First-principles data

orthorhombic KNaC₂ [Pnma, orthorhombic]; DFT-r2SCAN; electron m* (∥ c): 1.1 m0; b-axis electron effective mass: 1.7 m0; electron effective mass along a: 4.0 m0
trigonal Sc₃TeCl₇ [P3m1, trigonal]; r2SCAN+rVV10; m_e* in the ab plane: 1.5 m0
triclinic C₄H₆LiN₃O₆ [P1̄, triclinic]; r2SCAN+rVV10; m_e* at 11° from b: 1.4 m0; electron effective mass at 9° from the a axis: 7.0 m0; effective electron mass at 4° to the ab-plane normal: 25 m0
orthorhombic K₂PtS₂ [Immm, orthorhombic]; DFT-r2SCAN; electron effective mass along a: 0.36 m0; b-axis electron effective mass: 0.68 m0; electron m* (∥ c): 30 m0
monoclinic Ca₂AlSbO₆ [P2₁/c, monoclinic]; DFT-r2SCAN; b-axis electron effective mass: 0.48 m0; out-of-plane (⊥ ab) electron effective mass m*: 0.55 m0; electron effective mass along a: 0.58 m0
orthorhombic TlCo₂PaO₆ [Cmcm, orthorhombic]; r2SCAN+U; b-axis electron effective mass: 36 m0
K3NaZn2F8 [P-3m1]; DFT-r2SCAN; m_e* in the ab plane: 0.63 m0; electron m* (∥ c): 0.66 m0
monoclinic LiSnF₅ [C2/c, monoclinic]; DFT-r2SCAN; effective electron mass at 3° to the c direction: 0.69 m0; electron effective mass at 3° from the normal to the bc plane: 0.92 m0; b-axis electron effective mass: 0.94 m0
triclinic C₁₆H₃₀CrO₄P₂ [P1̄, triclinic]; r2SCAN+rVV10; electron effective mass at 10° from the a axis: 6.7 m0; m_e* at 8° from b: 20 m0
trigonal TlLu(SeO₄)₂ [P3̄m1, trigonal]; DFT-r2SCAN; m_e* in the ab plane: 0.47 m0; electron m* (∥ c): 1.5 m0
C8H12FeN2O4S [Pmc21]; r2SCAN+rVV10; electron m* (∥ c): 8.9 m0
monoclinic Rb₂GeCl₄F₂ [C2/m, monoclinic]; r2SCAN+rVV10; b-axis electron effective mass: 0.57 m0; electron m* (∥ c): 0.65 m0; electron effective mass perpendicular to the bc plane: 1.4 m0
monoclinic RbTaOBr₂Cl₂ [C2, monoclinic]; r2SCAN+rVV10; effective electron mass at 2° to the c direction: 1.1 m0; b-axis electron effective mass: 4.7 m0; electron effective mass at 2° from the normal to the bc plane: 22 m0
triclinic TeSe₂ [P1, triclinic]; r2SCAN+rVV10; electron effective mass m* along a direction tilted 20° from the reciprocal axis b*: 0.24 m0; electron effective mass at 16° from the normal to the bc plane: 0.81 m0; m_e* at 11° from [111̄]: 1.1 m0
trigonal CdScInCl₆ [P312, trigonal]; r2SCAN+rVV10; m_e* in the ab plane: 2.2 m0
monoclinic YCuOS [P2₁, monoclinic]; DFT-r2SCAN; b-axis electron effective mass: 0.54 m0; electron effective mass along a: 0.58 m0; out-of-plane (⊥ ab) electron effective mass m*: 4.3 m0